{"formula": "CaCAs2", "sg": "R-3m", "xc": "DFT (LDA)", "E_form [eV/atom]": 0.35}
{"formula": "infinite-layer CuCaO2", "case": "+2% [100] uniaxial strain, lateral dimensions fixed", "xc": "rev-vdW-DF2", "lowest optical-branch frequency at the BZ center (negative for an imaginary mode) [cm-1]": 81.67}
{"formula": "AlPtCuTi", "sg": "F-43m", "xc": "hybrid DFT (HSE06)", "E_form [eV/atom]": -0.84}
{"formula": "Pb2HgCl4", "sg": "C2/m", "xc": "DD-RSH-CAM", "calculated direct gap Eg,dir [eV]": 3.428}